According to PET-OMAD-S (machine-learned potential), tetragonal intermetallic MoIr2Al in P4/mmm has a formation energy of -0.60 eV/atom. According to MACE-MPA-0 (machine-learned potential), monoclinic indium gallium aluminum nitride InGaAlN3 in Cc has a formation energy of -0.65 eV/atom. At the DFT (r2SCAN) level, Lu3ScC3 in Cc shows a formation energy of -0.59 eV/atom. According to DFT (PBEsol), tetragonal iron ruthenium silver oxide FeRuAg2O8 in I-4 has a formation energy of -0.61 eV/atom. According to r²SCAN+D3(BJ), orthorhombic Si2CGe in Fmm2 (remark: doubtful: it includes the strain energy of another functional's geometry) has a formation energy of 0.35 eV/atom. According to DFT (PBEsol), rhombohedral tin selenide Sn2Se3 in R-3c has a formation energy of -0.29 eV/atom. At the rVV10 level, a two-dimensional structure of orthorhombic plutonium iodide PuI3 in Cmcm (1-layer) shows a formation energy of -1.49 eV/atom. According to DFT-LDA, TiTe in P4/nmm (remark: doubtful: it includes the strain energy of another functional's geometry) has a formation energy of -0.74 eV/atom. According to rVV10, monoclinic Hf2ZrPdNiCuAl3 in Pm (remark: doubtful: it includes the strain energy of another functional's geometry) has a formation energy of -0.57 eV/atom. According to hybrid DFT (HSE06), Sn6SiO8 in F-43m has a formation energy of -1.54 eV/atom. At the DFT-LDA level, Sr6ZrO8 in Fm-3m (remark: doubtful: it includes the strain energy of another functional's geometry) shows a formation energy of -3.26 eV/atom. At the MACE-MPA-0 (machine-learned potential) level, monoclinic BaZnSeS in P2/m shows a formation energy of -1.32 eV/atom.